Computed values

Within r²SCAN, PtNiGe₂ (platinum nickel germanide) in Pmn2₁ is found to have a lattice parameter a of 3.619 Å, a lattice constant b of 5.512 Å, a c-axis lattice parameter of 6.010 Å, a crystallographic density Dx of 11.05 g/cm3, a mean nearest-neighbor separation of 2.424 Å and a shortest Ge–neighbor distance in the first coordination shell of 2.410 Å. Within PBE+U, EuGe₄Si₂ in Cmcm is found to have a lattice parameter a of 4.632 Å, a lattice constant b of 10.77 Å and a c-axis lattice parameter of 12.12 Å. Within r²SCAN, TaNb₂N₃ (tantalum niobium nitride) in P3̄m1 is found to have a lattice parameter a of 3.123 Å, a c-axis lattice parameter of 7.622 Å, a crystallographic density Dx of 10.55 g/cm3 and a mean nearest-neighbor separation of 2.195 Å. Within r²SCAN, TaNbWC₃ (tantalum niobium tungsten carbide) in P3m1 (-0.75% uniaxial strain along [0001]) is found to have a lattice parameter a of 3.146 Å, a c-axis lattice parameter of 7.621 Å, a crystallographic density Dx of 12.55 g/cm3, a mean nearest-neighbor separation of 2.205 Å, a shortest W–neighbor distance in the first coordination shell of 2.182 Å and a longest center-to-vertex distance in the W coordination polyhedron of 2.202 Å. Within r²SCAN, Ni₃GeSi₂ in Pm is found to have a lattice parameter a of 5.707 Å, a lattice constant b of 3.134 Å, a c-axis lattice parameter of 7.988 Å, a crystallographic density Dx of 7.090 g/cm3, a mean nearest-neighbor separation of 2.327 Å and a ∠(a, c) of the conventional cell of 91.47 deg. InAlO₃ (indium aluminum oxide) in R32 (-0.8% biaxial strain in the (11-20) plane) was studied in PBEsol, where its lattice parameter a equals 5.170 Å, its c-axis lattice parameter equals 13.50 Å, its crystallographic density Dx equals 6.007 g/cm3, its mean nearest-neighbor separation equals 1.962 Å, its shortest Al–neighbor distance in the first coordination shell equals 1.909 Å and its longest center-to-vertex distance in the Al coordination polyhedron equals 1.979 Å. Within PBEsol, ordered Sn₀.₅Ge₀.₅ in C2/m (+4.5% biaxial strain in the (010) plane) is found to have a lattice parameter a of 6.405 Å, a lattice constant b of 5.148 Å, a c-axis lattice parameter of 6.282 Å, a crystallographic density Dx of 6.988 g/cm3, a mean nearest-neighbor separation of 2.738 Å and a shortest Sn–neighbor distance in the first coordination shell of 2.835 Å. ordered ZnS₀.₂Se₀.₄Te₀.₄ in Imm2 (-2.4% uniaxial strain along [100]) was studied in r²SCAN, where its lattice parameter a equals 4.009 Å, its lattice constant b equals 4.109 Å, its c-axis lattice parameter equals 29.17 Å, its crystallographic density Dx equals 5.337 g/cm3, its mean nearest-neighbor separation equals 2.464 Å and its shortest Te–neighbor distance in the first coordination shell equals 2.593 Å.